Computed values

compound  case  method  remark  result
slab model of the monoclinic ZrO2 (011) surface (P21/c, free-standing, 8 cation layers)  with 1 adsorbed NH3 per face in a 38 Å² surface unit cell  r²SCAN+rVV10  not checked against measurements; sensitive to the arrangement of H; the k-mesh can miss a band edge  ionisation energy (mean of both faces) 5.92 eV; electron affinity (mean of both faces) 1.85 eV; calculated band gap (counting any surface states) 4.1 eV
a free-standing (101) film of 12 cation layers cut from non-polar orthorhombic (Pbcn) HfO2  indexed on a 4.9 × 5.7 × 5.2 Å cell, bare  one-shot HSE06 on r²SCAN+rVV10 orbitals and geometries  this method missed its lab check; the k-mesh can miss a band edge  ionisation energy (from the bulk band edge, mean of both faces) 8.00 eV
vacuum-separated Hf0.5Zr0.5O2 (111) slab containing 5 cation planes and constructed from the non-centrosymmetric orthorhombic structure (space group Pca2_1)  polarization along c, alternating Hf and Zr planes, 2 O replaced by NH per 45 Å² cell on each surface  r²SCAN+rVV10  the same calculation in HSE06 missed its lab check; sensitive to the arrangement of H; the k-mesh can miss a band edge  ionisation energy (from the bulk band edge, polarization's positive face) 5.43 eV; ionisation energy (from the bulk band edge, polarization's negative face) 6.92 eV